Simulation summary

Crystal & Symmetry & Case & Method & Remark & Result & experiment \\
\hline
Sb2Te2S & R-3m & - & r2SCAN+D4 with independent particles and HSE06's gap & - & spread of the onset of absorption between polarisations 0.14 eV; limiting solar efficiency of a film 500 nm thick 12.4 %; electronic permittivity by independent particles 24.18; absorption coefficient at 589 nm 68.06 per μm & - \\
GaAlP2 & P-4m2 & - & ensemble Monte Carlo (on r2SCAN's valleys corrected by HSE06) & - & fall of the electrons' velocity between the field of its maximum and twice that field 14 %; maximum drift velocity of electrons 1.314 10⁷ cm/s; field at which electrons reach 90% of their maximum velocity 78 kV/cm; electron mobility along the field by Monte Carlo 380 cm²/(V s); mean energy of electrons at 100 kV/cm 0.169 eV; mean velocity of electrons over their first 50 nm at 100 kV/cm 1.30 10⁷ cm/s & - \\
LiCoAlF6 & P4_2nm & - & r2SCAN+U & the magnetic order is undecided & net moment 0.00 μB per atom & - \\
neodymium gallate & Pnma & (121) face & r2SCAN meta-GGA & 4f levels left out & ionization potential 6.55 eV & - \\
Ti3Ru4Si & Im-3m & (321) face & r2SCAN meta-GGA & - & surface energy 2.91 J/m² & - \\
Sb4TeS2 & R-3m & - & r2SCAN+D4 & - & net moment 0.00 μB per atom & - \\
ScTiO & P-3m1 & (10-13) face & r2SCAN meta-GGA & - & work function 3.29 eV & - \\
tetragonal hafnium oxide & - & - & HSE06 hybrid DFT & - & calculated band gap 6.36 eV & HfO2 (amorphous): band gap = 5.7 eV (electron energy loss spectroscopy) \\